* Sc$_4$Ge$_3$ [I$\bar{4}$3d], indium substituting for germanium (InGe), site fraction 1/12: LAK (remark: doubtful: it includes the strain energy of another functional's geometry) substitution energy 1.54 eV
* MgAg2InF7 [Imma]: DD-r2SCANH calculated largest E$_g$ near the Fermi energy 6.043 eV, calculated HOMO-LUMO gap 6.043 eV